Calculated properties

compound; system; theory; remark; energy relative to the preferred form with site symmetry -6m2 [eV]; average bond length around Fe [Å]; shortest bond length around Fe [Å]; d_max(Fe–NN) [Å]; displacement of the Fe atom from its ideal lattice site [Å]; magnetic moment per dopant atom [Bohr magnetons]
2H-WSe2 (P63/mmc) with a substitutional Fe_W density of 6.7×10²⁰ cm⁻³ (4.17% of the W sublattice); bulk layered crystal, periodic array of neutral dopants, at the undoped r2SCAN+rVV10 lattice, lowest competing form, site symmetry mm2; r2SCAN+rVV10; not checked against measurements; 0.080; 2.427; 2.416; 2.449; 0.11; 2